We ran r2SCAN on CuIn3Se5 (P1) and found that its computed Kane energy E<sub>P</sub> of the lowest direct interband transition is 1.79 eV.